At the r²SCAN level, an O vacancy holding one H in amorphous InGaZnO4 (charge +1, with H bonded to Ga at 1.65 Å, Zn at 1.75 Å, and 2.78 Å from the nearest O) (remark: a learned potential made the glass; this method's wavenumbers just missed their lab check) shows a highest harmonic wavenumber of H of 1622 cm-1 and a Bader charge of H of -0.43 e.